The magnesium-sulfur pair (Mg_Hf–S_O) in m-hafnium dioxide (ground-state configuration in each charge state) was studied in HSE06 (remark: its two charges lie on unlike sites or axes; a charge isn't stable at this strain; not checked against measurements), where its CTL (0/-2) referenced to the valence band edge at -1% strain, uniaxial loading along [100] equals 2.597 eV.